[r²SCAN+rVV10] SnGeS2 (space group P2_1/c): ρ = 4.63 g/cm^3, decomposition energy (negative if stable) = 17 meV/atom, E_coh = 3.82 eV atom⁻¹